Computed values

CSi3 [P3m1] by PW91 -> density of states within about 0.2 eV of the Fermi energy 0.187 states/eV per atom, ⟨vF⟩ 4.804 10⁵ m/s
Ag [Fm-3m], (001) surface, 8.2 Å film by r2SCAN meta-GGA -> density of states within about 0.2 eV of the Fermi energy 0.265 states/eV per atom
V3Ga [Cmmm], (010) surface, 8.3 Å film by PW91 -> density of states within about 0.2 eV of the Fermi energy 1.004 states/eV per atom
MoNi3 [Pmmn], (100) surface, 6.4 Å film by DFT (PBE) -> density of states within about 0.2 eV of the Fermi energy 1.056 states/eV per atom